First-principles data

formula  symmetry  system  method  remark  DOS near E_F (about ±0.2 eV) [states/eV per atom]
SnTiSe4  P-3m1  on the lattice of SnGeSe4  GGA-PBE  -  0.145
cubic BiMnO₃  Pm-3m  -  rev-vdW-DF2  doubtful  0.303